Calculated properties

According to r2SCAN+U, ErCu3O2(SeO3)2Cl (Pmmn) has a Se-site Vzz of -35.6 ×10²¹ V/m², an EFG asymmetry parameter η at the Se site of 0.02, a Cl-site Vzz of -5.19 ×10²¹ V/m², an EFG asymmetry parameter η at the Cl site of 0.07, an absolute value of eQV_zz/h at the chlorine nucleus of 10.2 MHz and a highest nuclear quadrupole resonance frequency of chlorine of 5.13 MHz. At the DFT-r2SCAN level, ScPaGe2O8 (I-4m2) shows a Sc-site Vzz of 3.13 ×10²¹ V/m², an EFG asymmetry parameter η at the Sc site of 0.00, an absolute value of eQV_zz/h at the scandium nucleus of 16.7 MHz, a highest nuclear quadrupole resonance frequency of scandium of 3.57 MHz, a Pa-site Vzz of 19.5 ×10²¹ V/m² and an EFG asymmetry parameter η at the Pa site of 0.00. At the DFT-r2SCAN level, Ca3UP4 (P2/c) shows a U-site Vzz of -7.52 ×10²¹ V/m² and an EFG asymmetry parameter η at the U site of 1. According to r2SCAN+rVV10, CsLiCd2Br6 (C2/c) has a Cs-site Vzz of -3.91 ×10²¹ V/m², an EFG asymmetry parameter η at the Cs site of 0.37, an absolute value of eQV_zz/h at the cesium nucleus of 0.324 MHz, a highest nuclear quadrupole resonance frequency of cesium of 0.069 MHz, a Li-site Vzz of -0.088 ×10²¹ V/m² and an EFG asymmetry parameter η at the Li site of 0.16.